First-principles data

- Ge4STeSe2 [Pm]: r²SCAN+rVV10 m_e* 0.29 m0
- V2BiLuO8 [I-4]: AM05 (remark: doubtful) m_e* 2.38 m0